Calculated properties

| crystal | space group | method | plasma energy [eV] | r.m.s. Fermi speed [×10⁵ m/s] | product of electrical resistivity ρ and carrier mean free path λ [×10⁻¹⁶ Ω m²] | spin polarisation of the current [%] |
|---|---|---|---|---|---|---|
| Ni6AuZnN2 | Fm-3m | r2SCAN | 3.74 | 2.55 | 10.2 | -6 |